Computed values

crystal & case & method & remark & core-level Rh 3d5/2 binding energy (from the Fermi level, calibrated to one measured line) [eV] & core-level Rh 3d5/2 binding-energy shift (relative to the substrate's own line) [eV] & initial-state part of the Rh 3d5/2 shift (relative to the substrate's own line) [eV] & final-state (screening) part of the Rh 3d5/2 shift (relative to the substrate's own line) [eV] \\
\hline
bare Rh(111) slab & surface Rh atom (bonded to 9 Rh, and to Ti of the adsorbate; 0.1 Å above the adsorbate-free surface's top heavy atom) beside reacted TiI4 (split into I3Ti (on Rh) and I (on Rh)), coverage = 1.01/nm2 & r²SCAN ΔSCF on r²SCAN+rVV10 geometries & its lab check passed, but had no case like this; other products may be lower & 307.11 & -0.11 & -0.47 & 0.36 \\